gas-phase dissociative ionization e⁻ + ZrCp(OH) → ZrCp⁺ + OH + 2 e⁻ / B2GP-PLYP-D3(BJ)//ωB97X-D3(BJ) (remark: not checked against measurements) / thermochemical threshold energy at 0 K: 11.15 eV
protolytic elimination of HCl from SiHCl$_3$ + HI to form SiHCl$_2$I in the gas phase / PBE0-D3(BJ)//ωB97X-D3(BJ) (remark: the same calculation in ωB97M-V missed its lab check on activation energies) / activation enthalpy at 298 K (from separated reactants, singlet path): 144.2 kJ/mol
amorphous InZnO_x (In/Zn = 1/2), O vacancy (charge +1; the missing O was bonded to 1 In and 2 Zn; nearest metals Zn at 1.9 Å, Zn at 1.9 Å, In at 2.1 Å, Zn at 3.3 Å and Zn at 3.4 Å) / LAK on r2SCAN geometries (remark: not checked against measurements; a learned potential made the glass; this form is never the stable one in HSE06) / standard deviation of the whole ESR pattern from In, Ga and H hyperfine splittings: 57.7 mT / standard deviation of the whole ESR pattern from In, Ga and H hyperfine splittings (without the nucleus that adds most): 1.9 mT / participation ratio of the spin (as a share of a cell of about 160 atoms): 0.089
amorphous HfO2 with 6.7 OH per nm², reaction imidazole → N2C3H3* + H* (by N-H scission), 1.19 nm² cell, gas at 10 Pa / transition-state theory on HSE06-D3(BJ)//r2SCAN+rVV10 (remark: r2SCAN+rVV10 missed its lab check on sticking probabilities; one patch of a glass that a learned potential made; with estimated vibrations) / log10 of the rate constant of the reaction from the adsorbed state in s⁻¹ (250 °C): 7.2
h-BN, H$_\text{i}$–V$_\text{N}$ pair, experimental lattice parameters, q = -1, S = 1/2, approximately Cs symmetry / r2SCAN on HSE06 geometries / net spin on all the B atoms: 0.88 electrons / net spin on all the H atoms: 0.04 electrons / net spin on all the N atoms: 0.08 electrons
ordered Mg$_{0.625}$Hg$_{0.375}$ [P6$_3$/mcm], r2SCAN-relaxed structure / PBEsol / ballistic conductance per area (across the (0001) plane): 0.495 ×10¹⁵ S/m² / ballistic conductance per area (across the (10-10) plane): 0.447 ×10¹⁵ S/m² / ballistic conductance per area (across the (11-20) plane): 0.448 ×10¹⁵ S/m² / ballistic conductance per area (across the (10-11) plane): 0.487 ×10¹⁵ S/m²
Si$_2$H$_6$ adsorbed on Mo(110) with an O precoverage of 10.7 nm⁻², surface cell area 1.12 nm² / rev-vdW-DF2 (remark: this method missed its lab check on clean surfaces; the layer rearranges into a higher form than its reference, and a lower one may exist; an adsorbate has partly split; an adsorbed state may be short-lived; it may split as it lands; the layer has a lower arrangement that the search missed) / adsorption energy (negative if bound): -1.10 eV
amorphous Ga-Zn oxide (Ga:Zn = 1:2), Ga atom (neighbours O at 1.89, 1.96, 1.98 and 2.08 Å; H at 1.63 Å; nearest metal Ga at 2.96 Å; 1.63 Å from the defect) at an O vacancy holding one H (charge -1; as H on metal; the missing O was bonded to 1 Ga and 3 Zn; nearest metals Zn at 1.5 Å, Zn at 1.6 Å, Zn at 1.8 Å, Zn at 2.0 Å and Zn at 3.3 Å) / r²SCAN (remark: not checked against measurements; a learned potential made the glass; metals trap two of the electrons, and in HSE06 such forms are almost never as stable as charge +1; without the cell's charged background, about 0.2 eV higher per unit of positive charge; with the core hole its sign may differ) / initial-state Ga 1s binding-energy shift (relative to its element's mean in the defect-free film): 0.23 eV / initial-state Ga 1s binding-energy shift (relative to the same atom without the defect): 0.09 eV
amorphous InGaZnO4 (cooled at 3 K/ps), In atom (bonded to 6 O at 2.09 to 2.40 Å), defect-free, quenched sample 4 / r2SCAN with semicore states (remark: such values missed their lab check, which had only other elements; a learned potential made the glass) / quadrupole coupling C_Q of ¹¹⁵In: -254 MHz
amorphous SiO2 of low density, one triplet O2 molecule, at one cell's bottleneck, in a ring of 8 Si and 8 O atoms, centred 2.37 Å from the nearest atom of the undisturbed glass, closest contact O to O 2.59 Å / r2SCAN+rVV10 (remark: not checked against measurements; the glass is a bond-switching model; the search can miss sites where the gas takes an electron or reacts) / barrier to permeation (highest point of the easiest path through the glass, relative to the free gas): 0.26 eV / barrier to diffusion (highest point of the easiest path through the glass, relative to the lowest site): 0.55 eV / zero-point correction to the barrier to permeation: 0.04 eV
bimolecular gas-phase exchange WOCl$_4$ + Zn(C$_2$H$_5$)$_2$ → WO(C$_2$H$_5$)Cl$_3$ + Zn(C$_2$H$_5$)Cl / r2SCAN-D4//ωB97X-D3(BJ) (ωB97X-V for some structures) (remark: not checked against measurements) / activation enthalpy at 298 K (from separated reactants, singlet path): -25.7 kJ/mol
neutral N atom interacting with a neutral Rb atom in vacuum, lowest-energy electronic solution found, head-on encounter, energy as E$_{CM}$ / scalar-relativistic r2SCAN (remark: not checked against measurements) / distance of closest approach (at 1 eV): 1.826 Å / distance of closest approach (at 3 eV): 1.566 Å / distance of closest approach (at 10 eV): 1.290 Å / distance of closest approach (at 30 eV): 1.069 Å / distance of closest approach (at 100 eV): 0.838 Å / distance of closest approach (at 300 eV): 0.621 Å